First-principles data

When SrBeSi in Immm, orthorhombic is calculated with r2SCAN+rVV10 (remark: the magnetic order is undecided), the net magnetic moment μ is 0.05 Bohr magnetons per atom.
When NaBi2O2Cl3 in I4/mmm, tetragonal is calculated with r2SCAN, the net magnetic moment μ is 0.00 Bohr magnetons per atom.
When ordered Ba0.5Sr0.5AlSi in Pmm2, orthorhombic is calculated with r2SCAN, the net magnetic moment μ is 0.00 Bohr magnetons per atom.
We ran LDA on Pt3CuAl8 in I4/mmm, tetragonal and found that its net magnetic moment μ is 0.00 Bohr magnetons per atom.
We ran r2SCAN on Li2Ga2Al in R-3m, rhombohedral and found that its net magnetic moment μ is 0.00 Bohr magnetons per atom.
We ran r2SCAN on BeSnF4 in P21, monoclinic and found that its net magnetic moment μ is 0.00 Bohr magnetons per atom.
We ran r2SCAN on Lu4Nb3O12(AsO4) in P1, triclinic and found that its net magnetic moment μ is 0.00 Bohr magnetons per atom.
We ran rev-vdW-DF2 on Li(NH3)I in Cmc21, orthorhombic and found that its net magnetic moment μ is 0.00 Bohr magnetons per atom.
When Tl2WO3(TeO3) in R3m is calculated with r2SCAN+rVV10, the net magnetic moment μ is 0.00 Bohr magnetons per atom.
We ran r2SCAN+U+rVV10 on Ag2MnCl4 in Cmmm, orthorhombic (remark: the magnetic order is undecided) and found that its net magnetic moment μ is 0.00 Bohr magnetons per atom.
We ran r2SCAN on β-thallium(I) tellurite and found that its net magnetic moment μ is 0.00 Bohr magnetons per atom.
We ran r2SCAN on BaCaAs2O7 in P-1, triclinic and found that its net magnetic moment μ is 0.00 Bohr magnetons per atom.
We ran r2SCAN+rVV10 on AuTl2Br in I4/mcm, tetragonal and found that its net magnetic moment μ is 0.00 Bohr magnetons per atom.
We ran r2SCAN on scandium disilicide (ScSi2) in P6/mmm, hexagonal and found that its net magnetic moment μ is 0.00 Bohr magnetons per atom.
When RbTa2O2Cl4 in Pmm2 is calculated with r2SCAN+rVV10, the net magnetic moment μ is 0.00 Bohr magnetons per atom.
When AuICl2 in C2221 is calculated with rev-vdW-DF2, the net magnetic moment μ is 0.00 Bohr magnetons per atom.